Li2Ga2GeS6 (Fdd2, no. 43) was studied in r2SCAN, where its maximum longitudinal piezoelectric modulus e equals 0.21 C/m², its maximum d33 over all directions equals 8.2 pC/N, its maximum shear piezoelectric response d_shear equals 20.2 pC/N, its magnitude of the hydrostatic piezoelectric coefficient dh equals 0.7 pC/N, its max. longitudinal piezo voltage constant g equals 94.5 mV m/N and its max. thickness-mode k² equals 0.9 %.
Conduction electrons in sodium zinc sulfide Na2ZnS2 (Ibam, no. 72) was studied in HSE06 + spin-orbit coupling, where its S at carrier concentration 1e+18 cm⁻³ and T = 600 K equals -414 uV/K, its S at carrier concentration 1e+19 cm⁻³ and T = 600 K equals -223 uV/K and its S at carrier concentration 1e+20 cm⁻³ and T = 600 K equals -75 uV/K.